Calculated properties

With r2SCAN+rVV10, we obtain for beta-Na₂S₂ in P6₃/mmc, no. 194 an energy released on O₂ uptake of 5.07 eV per molecule and a first-step gravimetric O₂ capacity of 38.8 %.
With r²SCAN, we obtain for Ni3 S4 Se2 in P2₁/c, no. 14 (remark: the crystal is unstable) an energy released on O₂ uptake of 3.88 eV per molecule.
Calculations on Ac1 Cd1 Cs1 Te3 in Cmcm, no. 63 with r²SCAN yield an energy released on O₂ uptake of 6.65 eV per molecule and a first-step gravimetric O₂ capacity of 1.5 %.
With r2SCAN+rVV10, we obtain for As2 Ge5 Zn1 in P2, no. 3 (remark: the crystal is unstable) an energy released on O₂ uptake of 5.74 eV per molecule.
With r²SCAN, we obtain for BaFeBr4 in P-421c (species: O2) an energy released on O₂ uptake of 4.62 eV per molecule and a first-step gravimetric O₂ capacity of 1.2 %.
Calculations on As2 Po1 Te2 in Pnma, no. 62 with r2SCAN+rVV10 (remark: the crystal is unstable) yield an energy released on O₂ uptake of 4.56 eV per molecule.
With r²SCAN, we obtain for Cu1 Er2 K1 Se4 in Cmcm, no. 63 an energy released on O₂ uptake of 6.46 eV per molecule and a first-step gravimetric O₂ capacity of 2.1 %.
With r2SCAN+D4, we obtain for P2 S6 Zn2 in C2/m, no. 12 an energy released on O₂ uptake of 6.19 eV per molecule and a first-step gravimetric O₂ capacity of 2.5 %.
Calculations on P4 S5 in P2₁/m, no. 11 with r2SCAN+rVV10 (remark: the crystal is unstable) yield an energy released on O₂ uptake of 6.14 eV per molecule.
With r2SCAN+rVV10, we obtain for Rb1 Sb1 Te2 in P6₃/mmc, no. 194 an energy released on O₂ uptake of 4.61 eV per molecule and a first-step gravimetric O₂ capacity of 2.5 %.
Calculations on Er2 Sb2 Sn1 in P4/nmm, no. 129 with r²SCAN (remark: the crystal is unstable) yield an energy released on O₂ uptake of 10.47 eV per molecule.
With r2SCAN+rVV10, we obtain for Na3 S2 Se2 Ta1 in Fmm2, no. 42 (remark: the crystal is unstable) an energy released on O₂ uptake of 6.47 eV per molecule.